DFT results

MACE-MPA-0+D3(BJ) (machine-learned potential) run on Ba2BiNbO6 [C2/m, no. 12], +0.8% uniaxial deformation along [001] finished: energy relative to the unstrained structure = 0.477 meV/atom, σ_uniaxial (tensile > 0) = 1.191 GPa
HSE run on In2Ga3As2Sb3 [R3m], +0.5% biaxial strain in the (10-10) plane finished: energy relative to the unstrained structure = 0.511 meV/atom, average in-plane normal stress (+ tensile, − compressive) = 0.591 GPa
LAK run on GeSi10C [P3m1, no. 156], (0001) plane strained biaxially by -1% finished: energy relative to the unstrained structure = 2.810 meV/atom, average in-plane normal stress (+ tensile, − compressive) = -2.390 GPa
MACE-MPA-0 (machine-learned potential) run on MnFeAl2 [P4/mmm], -1% biaxial strain in the (100) plane finished: energy relative to the unstrained structure = 1.108 meV/atom, average in-plane normal stress (+ tensile, − compressive) = -1.399 GPa
r²SCAN run on stannite-type Cu2HgGeS4, (110) plane strained biaxially by +0.5% finished: energy relative to the unstrained structure = 0.418 meV/atom, average in-plane normal stress (+ tensile, − compressive) = 0.670 GPa
PET-OMat-S (machine-learned potential) run on Mg4ZnS3Se2 [R3m], +1% biaxial strain in the (0001) plane finished: energy relative to the unstrained structure = 1.433 meV/atom, average in-plane normal stress (+ tensile, − compressive) = 0.953 GPa
r²SCAN run on Rb2LiIrBr6 [P-3m1, no. 164], (11-20) plane strained biaxially by -1.2% finished: energy relative to the unstrained structure = 0.780 meV/atom, average in-plane normal stress (+ tensile, − compressive) = -0.350 GPa
GGA-PBEsol run on CdMgS2 [Pmn21], +2.4% uniaxial strain along [001] finished: energy relative to the unstrained structure = 1.231 meV/atom, σ_uniaxial (tensile > 0) = 0.728 GPa